Computed values

[PBEsol] In (I-43d) (remark: doubtful: the k-mesh, or the interpolation on it, may be too coarse): electronic density of states near the Fermi level (within about 0.2 eV) = 0.499 states/eV per atom
[r²SCAN] Ru2TaSn (Fm-3m): electronic density of states near the Fermi level (within about 0.2 eV) = 1.142 states/eV per atom, mean magnitude of the group velocity on the Fermi surface = 2.055 10⁵ m/s
[PBE] IrPd2NiSi4 (Pm): electronic density of states near the Fermi level (within about 0.2 eV) = 0.241 states/eV per atom
[PBEsol] CoMnO3 (R-3): electronic density of states near the Fermi level (within about 0.2 eV) = 0.577 states/eV per atom, largest local magnetic moment (spin contribution) = 2.535 μB
[LDA (VWN)+SOC] W (Im-3m): electronic density of states near the Fermi level (within about 0.2 eV) = 0.452 states/eV per atom, mean magnitude of the group velocity on the Fermi surface = 7.945 10⁵ m/s
[r²SCAN] Ta2WCN2 (Pm), +1.2% uniaxial strain along [001]: electronic density of states near the Fermi level (within about 0.2 eV) = 0.132 states/eV per atom, total energy per atom referenced to zero strain = 2.132 meV atom⁻¹, σ (uniaxial, tension positive) = 5.134 GPa
[PBEsol] Y3AlN4 (R-3m), on the lattice of Sc3AlN4 (remark: doubtful): electronic density of states near the Fermi level (within about 0.2 eV) = 0.027 states/eV per atom
[LDA] NaTiS2 (R-3m): electronic density of states near the Fermi level (within about 0.2 eV) = 0.579 states/eV per atom, mean magnitude of the group velocity on the Fermi surface = 3.271 10⁵ m/s
[LDA] MoSnTe4 (P-6m2): electronic density of states near the Fermi level (within about 0.2 eV) = 0.380 states/eV per atom
[revTPSS] HfSi2CGe2 (P3m1): electronic density of states near the Fermi level (within about 0.2 eV) = 0.416 states/eV per atom
[rVV10] Pt3Se4Te2 (P3m1): electronic density of states near the Fermi level (within about 0.2 eV) = 0.331 states/eV per atom
[PBEsol] ThCr2Si2-type BaCo2As2 (I4/mmm): electronic density of states near the Fermi level (within about 0.2 eV) = 0.883 states/eV per atom, spin polarisation near the Fermi level = 26.64 %, largest local magnetic moment (spin contribution) = 0.318 μB
[LAK] CoPdSi2 (P21), under biaxial strain of +1% in the (001) plane: electronic density of states near the Fermi level (within about 0.2 eV) = 0.416 states/eV per atom
[PW91] Pb2TiTaO6 (P4/mmm): electronic density of states near the Fermi level (within about 0.2 eV) = 0.311 states/eV per atom, spin polarisation near the Fermi level = 14.75 %, largest local magnetic moment (spin contribution) = 0.240 μB
[r²SCAN] ZrTaC2 (P4/mmm): electronic density of states near the Fermi level (within about 0.2 eV) = 0.269 states/eV per atom, mean magnitude of the group velocity on the Fermi surface = 8.059 10⁵ m/s, G_VRH = 205.0 GPa, Hill-averaged Young's modulus = 495.1 GPa, elastic modulus C11 = 542.2 GPa, elastic modulus C12 = 177.6 GPa
[r²SCAN] TiHf2NbC4 (C2/m): electronic density of states near the Fermi level (within about 0.2 eV) = 0.210 states/eV per atom
[r²SCAN] Si2CGe (R3m): electronic density of states near the Fermi level (within about 0.2 eV) = 0.070 states/eV per atom
[PBEsol] NbPtNi2Si4 (Pm): electronic density of states near the Fermi level (within about 0.2 eV) = 0.418 states/eV per atom
[r²SCAN] PtHg2 (P4/mmm), under uniaxial strain of +3% in the [110] direction: electronic density of states near the Fermi level (within about 0.2 eV) = 0.321 states/eV per atom, total energy per atom referenced to zero strain = 1.778 meV atom⁻¹, σ (uniaxial, tension positive) = 0.961 GPa
[r²SCAN] Ti4CN3 (Cmmm), under uniaxial strain of +3.6% in the [001] direction: electronic density of states near the Fermi level (within about 0.2 eV) = 0.381 states/eV per atom
[LDA] SnTe (Pnma): electronic density of states near the Fermi level (within about 0.2 eV) = 0.025 states/eV per atom
[PBE+D3(BJ)] TiMoS4 (P-6m2) (remark: doubtful): electronic density of states near the Fermi level (within about 0.2 eV) = 0.195 states/eV per atom
[AM05+SOC] B2 SiRu, under biaxial strain of -0.8% in the (001) plane: electronic density of states near the Fermi level (within about 0.2 eV) = 0.111 states/eV per atom, total energy per atom referenced to zero strain = 3.125 meV atom⁻¹, average in-plane normal stress (+ tensile, − compressive) = -5.033 GPa
[PBEsol] NiHgO4 (Amm2): electronic density of states near the Fermi level (within about 0.2 eV) = 0.480 states/eV per atom, spin polarisation near the Fermi level = -11.51 %, largest local magnetic moment (spin contribution) = 0.092 μB
[PBE] Ag5InSn2 (Pmm2), +2.4% biaxial strain parallel to (010), zero out-of-plane strain: electronic density of states near the Fermi level (within about 0.2 eV) = 0.323 states/eV per atom, total energy per atom referenced to zero strain = 10.49 meV atom⁻¹, average in-plane normal stress (+ tensile, − compressive) = 3.154 GPa
[rev-vdW-DF2] InNaO (P4/mmm): electronic density of states near the Fermi level (within about 0.2 eV) = 0.229 states/eV per atom, mean magnitude of the group velocity on the Fermi surface = 5.569 10⁵ m/s
[revTPSS] W3Mo2 (Fmmm), +2% biaxial strain in the (001) plane: electronic density of states near the Fermi level (within about 0.2 eV) = 0.507 states/eV per atom
[PBE+D3(BJ)] Ca2CuSbO4 (P4/mmm): electronic density of states near the Fermi level (within about 0.2 eV) = 0.221 states/eV per atom
[vdW-DF-cx] Mn3Ru3Ge2 (Amm2): electronic density of states near the Fermi level (within about 0.2 eV) = 0.950 states/eV per atom, spin polarisation near the Fermi level = -8.42 %, largest local magnetic moment (spin contribution) = 2.552 μB
[PBE] Fe2Ni (I4/mmm), under biaxial strain of -0.8% in the (001) plane: electronic density of states near the Fermi level (within about 0.2 eV) = 0.793 states/eV per atom, mean magnitude of the group velocity on the Fermi surface = 3.659 10⁵ m/s, spin polarisation near the Fermi level = -34.03 %, largest local magnetic moment (spin contribution) = 2.508 μB, total energy per atom referenced to zero strain = 1.323 meV atom⁻¹, average in-plane normal stress (+ tensile, − compressive) = -2.053 GPa
[MS2] Hf2NSe (Pmm2), lattice parameters set to Hf2NS values: electronic density of states near the Fermi level (within about 0.2 eV) = 0.453 states/eV per atom, mean magnitude of the group velocity on the Fermi surface = 4.027 10⁵ m/s
[LDA] TiMoCN (P3m1), under biaxial strain of -3.6% in the (10-10) plane (remark: doubtful: the k-mesh, or the interpolation on it, may be too coarse): electronic density of states near the Fermi level (within about 0.2 eV) = 0.356 states/eV per atom